Computed values

[DFT-PBE] Sc2AlN3 in #71: unit-cell parameter a = 3.082 Å, b-axis length = 4.453 Å, cell length c = 9.223 Å, crystallographic density Dx = 4.169 g/cm³, mean nearest-neighbour distance = 2.141 Å, shortest interatomic distance d_min = 2.109 Å
[PET-OMat-S (machine-learned potential)] CoAgSiGe in Pmc21: Voigt–Reuss–Hill shear modulus = 31.27 GPa, Young's modulus (Voigt–Reuss–Hill average) = 85.13 GPa, maximum zone-centre vibrational frequency of the computational cell = 344.7 cm⁻¹
[DFT-PBEsol] PdSeS in P21/c, (001) surface, 8.5 Å film: surface energy = 0.62 J/m2
[DFT-PBEsol] Nb2Co2NiPtSi4 in #21: E_form = -0.61 eV/atom
[DFT-PBEsol] wurtzite AlN in P63mc, O substituting for N, under +0.75% of biaxial strain in the (0001) plane, 1 in 18: unit-cell parameter a = 3.138 Å, cell length c = 4.993 Å, mean distance between the dopant and its 4 nearest neighbours = 1.954 Å, lattice volume change on a per-atom basis = 0.677 %
[DFT-PBEsol] MoNi, (110)-oriented slab, about 11 Å thick ({100} on the underlying cubic axes): unit-cell parameter a = 3.686 Å, b-axis length = 3.749 Å, mean nearest-neighbour distance = 2.525 Å, z_max − z_min of the atomic positions = 9.136 Å
[DFT-PBEsol] kotulskite (palladium monotelluride) in #194, neutral native palladium interstitial (Pd_{i}), 32-atom cell, Pd-rich: defect formation enthalpy ΔHf = 0.69 eV
[PBE0@PBE] MgZnO2 in P3m1, (11-20) surface, 9.9 Å film: ionization potential = 7.63 eV
[DFT-PBE] Ga5AlN6 in P3m1, Ge substituting for Ga (site 5 of 5), 1 in 20 (remark: doubtful): ΔE_sub = 2.09 eV
[DFT-PBE] Ba2SrPbHf4O12 in I4/mmm: E_mix (ref. BaSrHf2O6 and BaPbHf2O6, both P4/mmm) = -0.300 meV atom⁻¹
[DFT (LDA)] WTaSi4 in #65, (100) slab, 4.6 Å film (remark: doubtful: it includes the strain energy of another functional's geometry): surface energy = 2.45 J/m2
[PET-OMat-S (machine-learned potential)] In2Ga3AsSb4 in #8: bulk elastic modulus = 43 GPa
[DFT-r2SCAN] TiTaSi2 in #187, neutral missing titanium atom (VTi), 36-atom cell, from the pure elements: defect formation enthalpy ΔHf = 2.99 eV
[PW91] ScAg2, (001)-oriented slab, about 14 Å thick, with Au for the outermost Ag: E_vac − EF = 4.61 eV
[r2SCAN+D4] paradamite (HZn2AsO5), silicon-for-arsenic substitution (SiAs), 1 in 4 (remark: doubtful): total magnetic moment per cell = 1 μB
[DFT-r2SCAN] GeSb2Se4 in #160, atomically thin sheet, 1 layer (remark: doubtful): ionization potential = 5.81 eV
[SCAN] Al2GeSiO7 in #8: theoretical bandgap energy = 4.47 eV
[revPBE+SOC] AgIn2, (101)-oriented slab, about 9 Å thick, with Mg for the outermost In (remark: doubtful): density of electronic states g(E) within roughly 0.2 eV on either side of the Fermi level = 0.346 states/eV per atom
[DFT (LDA)] Fe2Ni3 in #71, (001) slab, 6.3 Å film: density of electronic states g(E) within roughly 0.2 eV on either side of the Fermi level = 1.197 states/eV per atom, spin polarisation in the vicinity of the Fermi level = -73.48 %, max. atomic spin moment ms = 2.688 μB
[revTPSS] W2MoS4Se2, P substituting for Se (next to 2 Mo and 1 W) in a sheet, 1 in 6 (remark: doubtful: the moment doesn't fit the electron count, so bands are partly filled on this k-mesh): theoretical largest energy gap near the Fermi level = 1.667 eV, theoretical highest occupied to lowest unoccupied eigenvalue gap = 0.000 eV
[PBE+D3] Al7SnTe2Se2S4 in #8, middle pair: theoretical highest occupied to lowest unoccupied eigenvalue gap = 0.000 eV
[DFT-PBEsol] beta-LiPb in Pm-3m, (110) surface, 9.9 Å film: mean nearest-neighbour distance = 3.041 Å, extent of the slab's atomic coordinates along the surface normal = 7.718 Å, shortest interatomic distance d_min = 3.036 Å
[r2SCAN+SOC] wurtzite indium arsenide, (10-10) slab, 14.9 Å film (remark: doubtful: it includes the strain energy of another functional's geometry): surface energy = 0.50 J/m2; vs measured: InAs (F-43m): surface energy 0.43 J/m² (single crystal, (110) face, indentation)
[DFT (LDA)] eta2-AlCu in #12, gold-for-copper substitution (AuCu) (site 3 of 3), 1 in 15: unit-cell parameter a = 11.91 Å, b-axis length = 4.035 Å, cell length c = 6.829 Å, mean distance between the dopant and its 11 nearest neighbours = 2.627 Å, lattice volume change on a per-atom basis = 1.942 %
[PET-OMat-S (machine-learned potential)] CdSnAsP in #24: V/N = 27.8 Å³ per atom
[GLLB-SC] arsenic triselenide (As2Se3) in #12: theoretical smallest direct gap = 1.091 eV; vs measured: As2Se3 (phase not stated): smallest direct gap 2.2 eV (single crystal, optical absorption and photoconduction)
[vdW-DF2] marcasite ruthenium diphosphide, neutral missing ruthenium atom (VRu), 24-atom cell: theoretical highest occupied to lowest unoccupied eigenvalue gap = 0.000 eV
[DFT-PBEsol] BST50 (BaSrTi2O6) in #44: theoretical bandgap energy = 2.16 eV; vs measured: Ba0.5Sr0.5TiO3 (alloy, Pm-3m): optical gap 3.96 eV (film)
[DFT-PBEsol] Ti5NbRu6 in #139: density of electronic states g(E) within roughly 0.4 eV on either side of the Fermi level = 0.500 states/eV per atom
[PET-MAD-S 1.6 (machine-learned potential)] Ca2F3Cl in R3m (remark: without LO-TO splitting): highest phonon wavenumber at q = 0 (without LO–TO splitting) = 380 cm⁻¹
[PET-OMat-S (machine-learned potential)] CoAgAl2 in P4/mmm, (110) surface, 4.0 Å film: surface energy = 1.40 J/m2
[DFT-PBE] PtSTe in #156, (11-20) slab, 7.7 Å film: density of electronic states g(E) within roughly 0.2 eV on either side of the Fermi level = 0.660 states/eV per atom